First-principles data

Crystal	Space group	Method	N(E) within ~0.2 eV of EF [states/eV per atom]
RhPt5	C2/m, no. 12	DFT-HSE06	1.278